[SevenNet-l3i5 (machine-learned potential)] Pd3Ni3GeSi5 in P4mm (remark: doubtful: it relaxed to a cell whose proportions differ from the given one's by over 8%): atomic volume = 13.2 Å³ per atom